Simulation summary

According to DFT (PBEsol), SrTiO₃ (perovskite, 8 f.u. cell, 4 Ca in place of Sr) (one special quasirandom structure, (111) epitaxial film, biaxial misfit strain -2%, P1) (remark: not checked against measurements) has an average in-plane stress σ_avg (> 0 for tension) of -6.4 GPa.